DFT results

At the HSE06 level, Mg$_{2}$O$_{5}$W (space group Cmcm) shows an electronic permittivity of 3.64, a refractive index of 1.91, a birefringence of 0.106, a reflectance below the gap of 0.097 and an electronic polarisability of 10.7 Å³ per formula unit. At the HSE06 level, Cl$_{2}$Hg$_{3}$O$_{2}$ (space group P2$_{1}$/c) shows an electronic permittivity of 4.88, a refractive index of 2.21, a birefringence of 0.080, a reflectance below the gap of 0.142 and an electronic polarisability of 18.7 Å³ per formula unit. At the PBEsol+U level, NiO$_{6}$RhTe (space group P4$_{2}$nm) shows an electronic permittivity of 9.81, an ionic permittivity of 8.63, a refractive index of 3.13, a birefringence of 0.195, a reflectance below the gap of 0.266 and an electronic polarisability of 17.2 Å³ per formula unit. According to HSE06, hexalithium uranate (space group R$\bar{3}$m) has an electronic permittivity of 2.90, a refractive index of 1.70, a birefringence of 0.062, a reflectance below the gap of 0.068 and an electronic polarisability of 13.8 Å³ per formula unit. At the r2SCAN+U and HSE06 level, BaNi$_{4}$O$_{16}$SrV$_{4}$ (space group I$\bar{4}$c2) shows an electronic permittivity of 4.22, a refractive index of 2.05, a birefringence of 0.029, a reflectance below the gap of 0.119, an electronic polarisability of 38.8 Å³ per formula unit and a highest polar longitudinal frequency of 915 cm-1. At the r²SCAN level, SrHf(PO4)2 (space group C2/c) shows an electronic permittivity of 2.83, an ionic permittivity of 6.24, a refractive index of 1.68, a birefringence of 0.033, a reflectance below the gap of 0.065 and an electronic polarisability of 15.1 Å³ per formula unit. According to r²SCAN, BaO$_{11}$P$_{2}$Ta$_{2}$ (space group R$\bar{3}$m) (remark: has imaginary modes) has an electronic permittivity of 3.43, a refractive index of 1.85, a birefringence of 0.084, a reflectance below the gap of 0.089, an electronic polarisability of 25.2 Å³ per formula unit and a highest polar longitudinal frequency of 1201 cm-1. At the HSE06 level, ScSe$_{3}$Si (space group R$\bar{3}$) shows an electronic permittivity of 6.63, a refractive index of 2.58, a birefringence of 0.506, a reflectance below the gap of 0.194 and an electronic polarisability of 18.9 Å³ per formula unit. At the r2SCAN and HSE06 level, CuFO$_{3}$V (space group P$\bar{1}$) shows an electronic permittivity of 4.92, an ionic permittivity of 16.2, a refractive index of 2.22, a birefringence of 0.315, a reflectance below the gap of 0.143 and an electronic polarisability of 8.84 Å³ per formula unit. At the r²SCAN level, CsF$_{4}$IO (space group Pnma) shows an electronic permittivity of 2.23, an ionic permittivity of 3.17, a refractive index of 1.49, a birefringence of 0.023, a reflectance below the gap of 0.039 and an electronic polarisability of 10.0 Å³ per formula unit. According to HSE06, P$_{3}$SbSr$_{6}$ (space group P2$_{1}$/m) has an electronic permittivity of 6.51, a refractive index of 2.55, a birefringence of 0.045, a reflectance below the gap of 0.191 and an electronic polarisability of 52.5 Å³ per formula unit. At the HSE06 level, Cs4Zn3F10 (space group Cmce) shows an electronic permittivity of 2.27, a refractive index of 1.51, a birefringence of 0.003, a reflectance below the gap of 0.041 and an electronic polarisability of 22.0 Å³ per formula unit. At the r²SCAN level, Sc4Ti3O12 (space group P1) shows an electronic permittivity of 5.36, an ionic permittivity of 24.8, a refractive index of 2.31, a birefringence of 0.081, a reflectance below the gap of 0.157 and an electronic polarisability of 28.7 Å³ per formula unit. At the HSE06 level, calcium cyanate (space group R3c) shows an electronic permittivity of 3.04, a refractive index of 1.74, a birefringence of 0.292, a reflectance below the gap of 0.073 and an electronic polarisability of 7.42 Å³ per formula unit. At the r²SCAN level, actinium oxybromide (space group P4/nmm) shows an electronic permittivity of 4.06, an ionic permittivity of 9.09, a refractive index of 2.02, a birefringence of 0.039, a reflectance below the gap of 0.113 and an electronic polarisability of 8.50 Å³ per formula unit. According to HSE06, vacancy-ordered double perovskite cesium hexachlorotellurate(IV) has an electronic permittivity of 3.27, a refractive index of 1.81, a birefringence of 0.000, a reflectance below the gap of 0.083 and an electronic polarisability of 28.6 Å³ per formula unit. According to r²SCAN, thallium tetrafluoroaluminate (space group I4/mcm) (remark: has imaginary modes) has an electronic permittivity of 2.75, a refractive index of 1.66, a birefringence of 0.111, a reflectance below the gap of 0.061, an electronic polarisability of 7.24 Å³ per formula unit and a highest polar longitudinal frequency of 757 cm-1. At the r²SCAN level, GeN$_{4}$SiZn$_{2}$ (space group I$\bar{4}$) shows an electronic permittivity of 5.17, an ionic permittivity of 4.43, a refractive index of 2.27, a birefringence of 0.009, a reflectance below the gap of 0.151 and an electronic polarisability of 11.9 Å³ per formula unit. According to HSE06, cubic B$_{7}$BrCu$_{3}$O$_{13}$ has an electronic permittivity of 3.43, a refractive index of 1.85, a birefringence of 0.000, a reflectance below the gap of 0.089 and an electronic polarisability of 22.8 Å³ per formula unit. According to HSE06, BaCoO$_{6}$Se$_{2}$ (space group Pnma) has an electronic permittivity of 3.34, a refractive index of 1.83, a birefringence of 0.099, a reflectance below the gap of 0.086 and an electronic polarisability of 15.8 Å³ per formula unit. According to r²SCAN, Ga2SiO4F2 (space group Pnma) has an electronic permittivity of 2.93, an ionic permittivity of 4.93, a refractive index of 1.71, a birefringence of 0.032, a reflectance below the gap of 0.069 and an electronic polarisability of 8.66 Å³ per formula unit. According to r2SCAN+rVV10 and PBEsol, CsGd2Ag3Se5 (space group Cmcm) has an electronic permittivity of 8.75, an ionic permittivity of 5.91, a refractive index of 2.96, a birefringence of 0.199, a reflectance below the gap of 0.245 and an electronic polarisability of 49.8 Å³ per formula unit. Measurements on As2S3 (P21/c) find an electronic permittivity of 7.5, a refractive index of 2.4 (orpiment, single crystal, at 671 nm, least principal value, Li line) and a size of the birefringence of 0.62 (orpiment, at 589 nm). According to r2SCAN and r2SCAN+rVV10, orpiment (diarsenic trisulfide) has an electronic permittivity of 6.90, an ionic permittivity of 2.53, a refractive index of 2.63, a birefringence of 0.619, a reflectance below the gap of 0.201 and an electronic polarisability of 18.7 Å³ per formula unit. At the HSE06 level, BaGeF6 (space group R-3m) shows an electronic permittivity of 2.20, a refractive index of 1.48, a birefringence of 0.024, a reflectance below the gap of 0.038 and an electronic polarisability of 7.53 Å³ per formula unit. According to r2SCAN and HSE06, EuKNaO$_{5}$Ta (space group P4/nmm) has an electronic permittivity of 3.22, an ionic permittivity of 9.02, a refractive index of 1.79, a birefringence of 0.059, a reflectance below the gap of 0.081 and an electronic polarisability of 13.5 Å³ per formula unit. At the r²SCAN level, Hf$_{3}$N$_{2}$O$_{3}$ (space group Cmcm) shows an electronic permittivity of 5.01, an ionic permittivity of 11.8, a refractive index of 2.24, a birefringence of 0.207, a reflectance below the gap of 0.146 and an electronic polarisability of 15.2 Å³ per formula unit. At the r2SCAN and r2SCAN+rVV10 level, K2ZnCl4 (space group Pna21) (remark: has imaginary modes) shows an electronic permittivity of 2.53, a refractive index of 1.59, a birefringence of 0.027, a reflectance below the gap of 0.052, an electronic polarisability of 15.5 Å³ per formula unit and a highest polar longitudinal frequency of 342 cm-1. At the r²SCAN level, Cu2TeS3 (space group Cc) shows an electronic permittivity of 11.7, an ionic permittivity of 3.54, a refractive index of 3.41, a birefringence of 0.388, a reflectance below the gap of 0.299 and an electronic polarisability of 22.5 Å³ per formula unit. At the HSE06 level, gallium orthoniobate (space group C2/m) shows an electronic permittivity of 3.97, a refractive index of 1.99, a birefringence of 0.094, a reflectance below the gap of 0.110 and an electronic polarisability of 8.87 Å³ per formula unit. According to HSE06, InMg$_{2}$O$_{6}$V (space group R3) has an electronic permittivity of 4.58, a refractive index of 2.14, a birefringence of 0.061, a reflectance below the gap of 0.132 and an electronic polarisability of 13.8 Å³ per formula unit. At the HSE06 level, BaS$_{2}$Sn (space group Pm) shows an electronic permittivity of 7.40, a refractive index of 2.72, a birefringence of 0.429, a reflectance below the gap of 0.214 and an electronic polarisability of 18.1 Å³ per formula unit. According to r2SCAN and r2SCAN+rVV10, AlInSe$_{2}$ (space group C2/c) (remark: has imaginary modes) has an electronic permittivity of 9.22, a refractive index of 3.04, a birefringence of 0.660, a reflectance below the gap of 0.254, an electronic polarisability of 18.3 Å³ per formula unit and a highest polar longitudinal frequency of 386 cm-1.